Simulation summary

Ti2VPtN (space group P4/mmm, no. 123), biaxial ε∥ = -1%, (110) plane
functional: DFT-r2SCAN
atomic volume: 12.9 Å^3/atom

ScAgO2 (space group P63/mmc, no. 194)
functional: PET-MAD-S 1.6 (machine-learned potential)
modulus of rigidity (Hill average): 36.92 GPa
E_Hill: 101.2 GPa
C11: 214.1 GPa
C12: 64.96 GPa
C13: 76.32 GPa
C33: 338.0 GPa

Nb4ReMo (space group Cmmm), at 1.5 GPa
functional: DFT-r2SCAN
a: 4.542 Å
unit-cell parameter b: 9.772 Å
lattice constant c: 4.544 Å
crystal density: 10.76 g/cm³
⟨dNN⟩: 2.761 Å
shortest bond length from Mo to its first coordination sphere: 2.760 Å

Al2TeSe (space group P63mc)
functional: PET-MAD-S 1.6+D3(BJ) (machine-learned potential)
modulus of rigidity (Hill average): 16.64 GPa
E_Hill: 41.19 GPa
C11: 81.21 GPa
C12: 19.58 GPa
C13: 8.82 GPa
C33: 29.79 GPa

Na2SiAsP (space group Ima2)
functional: HSE12s
calculated bandgap: 1.38 eV

ordered LaGe0.25Si0.75 (space group Pmm2, no. 25), biaxial ε∥ = -1.5%, (001) plane
functional: DFT-HSE06
atomic volume: 25.4 Å^3/atom

ordered Mg0.2Zn0.8S0.2Se0.8 (space group I-4m2, no. 119)
functional: GAM
atomic volume: 24.5 Å^3/atom

Sr3WO6 (space group Fm-3m, no. 225), 3 GPa
functional: DFT-PBEsol
atomic volume: 14.9 Å^3/atom

Mg3HfTi2Ag6 (space group Cmmm, no. 65)
functional: HISS
calculated bandgap: 0.00 eV

Rh3CuAl4 (space group Pmmm, no. 47)
functional: DFT-HSE06
DOS within ~0.2 eV of EF: 0.292 states/eV per atom

ordered Sr0.5Ca0.5Mg2O3 (space group C2/m, no. 12), biaxial ε∥ = +0.5%, (001) plane
functional: DFT-HSE06
a: 5.290 Å
unit-cell parameter b: 10.55 Å
lattice constant c: 5.249 Å
crystal density: 3.733 g/cm³
⟨dNN⟩: 2.107 Å
shortest bond length from Ca to its first coordination sphere: 2.625 Å

Y3MnAl3SiGe (space group P-6, no. 174), antiferromagnetic order between adjacent (0001) planes
functional: DFT-HSE06
net magnetization: 0.00 μ_B/atom

Ca2GeO4 (space group Ama2, no. 40), at the lattice parameters of Sr2GeO4
functional: HLE16
conduction-band effective mass: 0.64 m_0

MoPt2Cu (space group I4/mmm, no. 139)
functional: DFT-PBEsol
atomic volume: 14.1 Å^3/atom

LaPt4Si (space group Cmmm, no. 65)
functional: v2-sregTM
DOS within ~0.2 eV of EF: 0.440 states/eV per atom

CoNi (space group Pm-3m, no. 221)
functional: PET-OMat-S (machine-learned potential)
formation energy from the elements: 0.15 eV per atom

ZrO2 (space group Pbcn, no. 60)
functional: DFT (LDA)
remark: doubtful: it includes the strain energy of another functional's geometry
formation energy from the elements: -3.81 eV per atom
measured: ZrO2 (phase not stated): formation enthalpy -1090 kJ/mol (298 K)

Sr2NiTaO6 (space group Fm-3m, no. 225), FM spin arrangement
functional: LDA+U
DOS within ~0.4 eV of EF: 0.280 states/eV per atom
spin polarisation near the Fermi level: 54.80 %
largest single-site spin moment (m_max): 1.395 μB

Y3Zn2Ga (space group P-3m1, no. 164), biaxial ε∥ = +1.6%, (0001) plane
functional: HSEsol
DOS within ~0.2 eV of EF: 0.610 states/eV per atom
elastic strain energy: 5.971 meV per atom
average of the two in-plane principal stresses (tension taken as positive): 2.536 GPa

Co2PtTiSi2 (space group P-4m2, no. 115), at the lattice parameters of Co2PtNiSi2
functional: OFR2
DOS within ~0.2 eV of EF: 0.865 states/eV per atom

MnPt5Ga4 (space group P4/mmm)
functional: HSEsol
DOS within ~0.2 eV of EF: 0.239 states/eV per atom
spin polarisation near the Fermi level: 5.73 %
largest single-site spin moment (m_max): 4.321 μB

PbRhO3 (space group P63/mmc, no. 194), at the lattice parameters of BaRhO3
functional: DFT-HSE06
DOS within ~0.2 eV of EF: 0.408 states/eV per atom

HfSe3 (space group Cmcm, no. 63), biaxial ε∥ = -1%, (010) plane
functional: HSE03
calculated Eg^dir: 0.992 eV

SnMo3Se2Te6 (space group P3m1, no. 156)
functional: DFT-HSE06
remark: doubtful: it includes the strain energy of another functional's geometry
formation energy from the elements: -0.26 eV per atom